formula; case; theory; remark; log10 of the site-normalised net rate (s⁻¹) at 150 °C, parallel reactions not considered; log10 of the site-normalised net rate (s⁻¹) at 250 °C, parallel reactions not considered; log10 of the site-normalised net rate (s⁻¹) at 350 °C, parallel reactions not considered; log10 of the site-normalised net rate (s⁻¹) at 450 °C, parallel reactions not considered
amorphous SiO2 film surface with an areal OH density of 4.1/nm²; reaction O-H* + SiHCl3 → O-SiHCl2* + HCl, 10 Pa gas pressure, 1.45 nm² cell; transition-state theory on r²SCAN+rVV10; "this method missed its lab check on sticking probabilities; one patch of a glass that a learned potential made; the adsorbed and transition states count from slightly different forms of the surface; the reference surface relaxed to a lower form; the slab has a lower form"; -3.7; -3.3; -3.0; -2.8